orthorhombic Ti2MoSi6 (titanium molybdenum silicide) in C222 was studied in PBE, where its lattice constant a equals 4.706 Å, its lattice constant b equals 8.178 Å, its lattice constant c equals 6.531 Å, its density equals 4.759 g/cm³, its mean distance to the nearest neighbour equals 2.554 Å and its shortest distance between two atoms equals 2.543 Å.

Within r2SCAN, a (0 1 0)-oriented surface of monoclinic In2GaAs3 (indium gallium arsenide) in Cc (19.0 Å thin film) is found to have an electron affinity of 4.27 eV.

Within LDA, NaAsF6 in Fm-3m (remark: doubtful: it includes the strain energy of another functional's geometry) is found to have a formation energy of -2.55 eV per atom.

Within r2SCAN, a (0 1 0)-oriented surface of monoclinic Mg3 S1 Se5 Zn3 in Cm (18.5 Å thin film) is found to have an electron affinity of 3.80 eV.